Computed values

| compound | symmetry | theory | incompressibility [GPa] |
|---|---|---|---|
| ordered NaCaAs0.25P0.75 | P-43m, no. 215 | PET-OMAD-S (machine-learned potential) | 38 |